Calculations on V_O with added F near the a-HfO2/a-InGa3Zn2O8 interface (6.3 Å into the amorphous InGa3Zn2O8 from interface 1) with DFT-r2SCAN (remark: one site in one model; a nearby site is lower; a lower state of another sort isn't counted; a lower structure may be missing; includes a wider rearrangement of the stack; not checked against measurements) yield a binding energy relative to interstitial F 5.4 Å into amorphous InGa3Zn2O8, bound positive, Fermi level at the amorphous InGa3Zn2O8 valence band edge of 1.62 eV and an E_B, positive when bound, relative to interstitial F 5.4 Å deep in amorphous InGa3Zn2O8, E_F at the centre of the amorphous InGa3Zn2O8 gap of 3.06 eV.